| formula | space group | method | remark | result |
|---|---|---|---|---|
| trigonal Cd₅MgSe₃Te₃ | P3m1 | DFT-PBEsol | without LO-TO splitting | maximum zone-center phonon frequency (no LO-TO splitting) 299 cm⁻¹ |
| orthorhombic GaIn₃Pd₆Ti₂ | Cmmm | DFT-PBEsol | - | mean atomic volume 16.1 Å³ per atom |
| hexagonal AgGaSc | P-6m2 | PET-OMat-S (machine-learned potential) | without LO-TO splitting | maximum zone-center phonon frequency (no LO-TO splitting) 203 cm⁻¹ |
| monoclinic Cu₂RhSn | C2/m | optPBE-vdW | - | mean atomic volume 14.9 Å³ per atom |